Computed values

With r²SCAN, we obtain for BeTc2B2 (P4/mbm) a formation enthalpy of -0.54 eV atom⁻¹.
Calculations on SnGa2Ru (P42/mnm) with r²SCAN yield a formation enthalpy of -0.15 eV atom⁻¹.